Computed values

Si2ON2 in Cmc21, La on Si's site, in the growth that favours it most, with chemical potentials relative to the elements of -4.06 eV for La and -1.6 eV for Si by r²SCAN with HSE06 band edges (remark: not converged with the cell's size; an unsure finite-size correction; not checked against measurements) → formation energy (charge -3, Fermi level at VBM) 20.81 eV
tetragonal BaTiO3, substitutional B on the Ba site, under the most favourable growth conditions for the dopant, Δμ_B = -0.65 eV and Δμ_Ba = -2.8 eV relative to the elemental phases by r²SCAN with HSE06 band edges (remark: the perfect host is probably unstable at 0 K; not checked against measurements) → formation energy (charge +1, Fermi level at VBM) -1.04 eV, formation energy (EF = Eg/2) 0.61 eV